DFT results

[r2SCAN] glassy InGaZnO4, O atom (bonded to 1 In and 2 Ga; 2.80 Å from the defect) at an O vacancy (charge +2; the missing O was bonded to 2 In and 1 Ga; nearest metals Ga at 2.1 Å, In at 2.5 Å, In at 2.5 Å, Ga at 2.6 Å and Ga at 3.3 Å) (remark: such values missed their lab check; a learned potential made the glass): ¹⁷O quadrupole coupling C_Q (eQV_zz/h) = 5.51 MHz, quadrupolar asymmetry parameter ηQ = 0.20